DFT results

DFT-r2SCAN predicts that PbSnSeTe in P2/m has a lattice constant a of 7.705 Å, a lattice constant b of 4.446 Å, a lattice constant c of 7.715 Å, a density of 7.098 g/cm³, a mean distance to the nearest neighbour of 3.129 Å and a mean distance from Sn to its 6 nearest neighbours of 3.113 Å.
rVV10 predicts that a 2D slab of Cu2VS4 in P-42m (1L nanosheet) has a work function of 6.10 eV.
N12-SX gives a (10-10) film of AlSiO3 (about 8 Å thick (on the ordered crystal's own axes), with Se for the outermost O) a calculated smallest direct gap of 3.695 eV.
DD-RSH-CAM predicts that the point defect Ga_C in Sc2C3N6 in R-3c (substitution level 1/12) has a calculated widest gap near the Fermi level of 3.475 eV, a calculated gap between filled and empty levels of 1.520 eV, a net spin moment of the cell of 1 μB and a largest spin moment on one atom of 0.388 μB.
DFT-PBEsol predicts that Ni substituting for Pd in LaPd2F8 in C2/m (1 in 6) (remark: doubtful) has a spin polarisation near the Fermi level of -24.15 % and a net spin moment of the cell of 2.099 μB.
TM gives MgCd3S2Te2 in Cm an electron effective mass of 0.14 m_e.
DFT-r2SCAN predicts that a neutral Ba vacancy (16-fold site) in Ba5Al6 in P-6m2 (33-atom cell) has a density of states within about 0.4 eV of the Fermi level of 0.692 states/eV per atom.
DFT-HSE06 gives Nb3Ru4Al in P4/mmm a density of states within about 0.4 eV of the Fermi level of 0.475 states/eV per atom.
r2SCAN+SOC gives the neutral point defect C_Ge (site 2 of 5) in Sn3Si5C3Ge5 in Pm (calculated in a cell of 32 atoms) a density of states within about 0.4 eV of the Fermi level of 0.091 states/eV per atom.
PBEsol+DMFT gives a neutral Zn-on-Ge antisite in Mn6ZnGeN2 in P4/mmm (40-atom cell) a largest lasting moment of a d shell in the paramagnet of 3.128 μB and a largest instantaneous moment of a d shell of 3.388 μB.
DFT (LDA) predicts that the (100) surface of CuIn2PSe2 in I-4m2 (10.3 Å film) (remark: doubtful: it includes the strain energy of another functional's geometry) has a surface energy of 0.66 J/m2.
DFT-HSE06 gives Ba2SrMg in P4mm a calculated band gap of 0.00 eV.
HISS predicts that the (110) surface plane of PbO2 (plumbic oxide) in C2/m (8.8 Å slab) has an ionization potential of 8.42 eV.
r2SCAN+SOC predicts that Ca2PtAu(010) surface in P21/m (6.6 Å slab) has a work function of 3.21 eV.
DFT-r2SCAN predicts that a neutral Y vacancy in YAuSi in P63/mmc (24-atom cell, from the pure elements) has a formation energy of 4.31 eV.
DFT-PBEsol gives ordered Zr0.75Ti0.25Rh(110) surface in P4/mmm (4.4 Å slab) (remark: doubtful) a density of states within about 0.2 eV of the Fermi level of 0.855 states/eV per atom.